Simulation summary

germanium telluride [F-43m, no. 216]; LDA (remark: doubtful: it includes the strain energy of another functional's geometry); E_f: 0.28 eV/atom; vs measured: GeTe (R3m): formation enthalpy = -7.8 kcal/mol (298 K)